DFT results

When an isolated neutral Ru–Cs atom pair (b = 0 trajectory on the lowest electronic state found, as a function of relative translational energy) is calculated with scalar-relativistic r2SCAN (remark: not checked against measurements), the distance of closest approach (at 1000 eV) is 0.718 Å and the distance of closest approach (at 3000 eV) is 0.518 Å.

When an isolated pair of neutral N and Na atoms (lowest electronic state found, head-on collision, by centre-of-mass energy) is calculated with scalar-relativistic PBE0 (remark: not checked against measurements), the distance of closest approach (at 1000 eV) is 0.277 Å and the distance of closest approach (at 3000 eV) is 0.1523 Å.

When an isolated neutral Mn–Rh atom pair (b = 0 trajectory on the lowest electronic state found, as a function of relative translational energy) is calculated with scalar-relativistic LDA (remark: not checked against measurements), the distance of closest approach (at 1 eV) is 1.559 Å, the distance of closest approach (at 3 eV) is 1.509 Å, the distance of closest approach (at 10 eV) is 1.381 Å, the distance of closest approach (at 30 eV) is 1.219 Å, the distance of closest approach (at 100 eV) is 1.005 Å and the distance of closest approach (at 300 eV) is 0.800 Å.

When an isolated neutral Si–Lu atom pair (b = 0 trajectory on the lowest electronic state found, as a function of relative translational energy) is calculated with scalar-relativistic Hartree-Fock (remark: not checked against measurements), the distance of closest approach (at 1 eV) is 2.058 Å, the distance of closest approach (at 3 eV) is 1.916 Å, the distance of closest approach (at 10 eV) is 1.611 Å, the distance of closest approach (at 30 eV) is 1.331 Å, the distance of closest approach (at 100 eV) is 1.046 Å and the distance of closest approach (at 300 eV) is 0.788 Å.

We ran scalar-relativistic Hartree-Fock on an isolated pair of neutral Se and Au atoms (lowest electronic state found, head-on collision, by centre-of-mass energy) (remark: not checked against measurements) and found that its distance of closest approach (at 1000 eV) is 0.692 Å and its distance of closest approach (at 3000 eV) is 0.509 Å.

When an isolated pair of neutral He and Ni atoms (lowest electronic state found, head-on collision, by centre-of-mass energy) is calculated with scalar-relativistic PBE0 (remark: not checked against measurements), the distance of closest approach (at 1000 eV) is 0.2213 Å and the distance of closest approach (at 3000 eV) is 0.1218 Å.

When an isolated neutral He–Ru atom pair (b = 0 trajectory on the lowest electronic state found, as a function of relative translational energy) is calculated with scalar-relativistic PBE0 (remark: not checked against measurements), the distance of closest approach (at 1000 eV) is 0.2678 Å and the distance of closest approach (at 3000 eV) is 0.1505 Å.

When an isolated pair of neutral Sc and Br atoms (lowest electronic state found, head-on collision, by centre-of-mass energy) is calculated with scalar-relativistic r2SCAN (remark: not checked against measurements), the distance of closest approach (at 1 eV) is 1.789 Å, the distance of closest approach (at 3 eV) is 1.720 Å, the distance of closest approach (at 10 eV) is 1.565 Å, the distance of closest approach (at 30 eV) is 1.345 Å, the distance of closest approach (at 100 eV) is 1.050 Å and the distance of closest approach (at 300 eV) is 0.793 Å.

We ran scalar-relativistic LDA on an isolated neutral Zn–La atom pair (b = 0 trajectory on the lowest electronic state found, as a function of relative translational energy) (remark: not checked against measurements) and found that its distance of closest approach (at 1000 eV) is 0.649 Å and its distance of closest approach (at 3000 eV) is 0.4625 Å.

We ran scalar-relativistic CCSD(T) on an isolated neutral Na–Y atom pair (b = 0 trajectory on the lowest electronic state found, as a function of relative translational energy) (remark: not checked against measurements) and found that its distance of closest approach (at 1 eV) is 2.383 Å, its distance of closest approach (at 3 eV) is 1.991 Å, its distance of closest approach (at 10 eV) is 1.606 Å, its distance of closest approach (at 30 eV) is 1.290 Å, its distance of closest approach (at 100 eV) is 0.950 Å and its distance of closest approach (at 300 eV) is 0.700 Å.

When an isolated pair of neutral F and Ca atoms (lowest electronic state found, head-on collision, by centre-of-mass energy) is calculated with scalar-relativistic CCSD(T) (remark: not checked against measurements), the distance of closest approach (at 1000 eV) is 0.3719 Å and the distance of closest approach (at 3000 eV) is 0.2278 Å.

We ran scalar-relativistic Hartree-Fock on an isolated neutral Br–Rb atom pair (b = 0 trajectory on the lowest electronic state found, as a function of relative translational energy) (remark: not checked against measurements) and found that its distance of closest approach (at 1 eV) is 2.182 Å, its distance of closest approach (at 3 eV) is 2.070 Å, its distance of closest approach (at 10 eV) is 1.837 Å, its distance of closest approach (at 30 eV) is 1.516 Å, its distance of closest approach (at 100 eV) is 1.161 Å and its distance of closest approach (at 300 eV) is 0.872 Å.